DFT results

1. orthorhombic ordered Ga₀.₂₅Al₀.₇₅P₀.₇₅Sb₀.₂₅ (Pmm2), in the unit cell of GaAl₃P₃As: DFT-r2SCAN (remark: doubtful) one-third of the trace of the high-frequency dielectric tensor 8.617, mean long-wavelength refractive index 2.936